Calculations on TaSr₂RbO₅ (space group #71) with MS-PBEl (remark: doubtful) yield a direction-averaged hole mass mh (harmonic mean) of 2.820 m_e.

Calculations on Sr₃NaSb₂H (space group #71) with r2SCAN meta-GGA yield a direction-averaged hole mass mh (harmonic mean) of 0.339 m_e.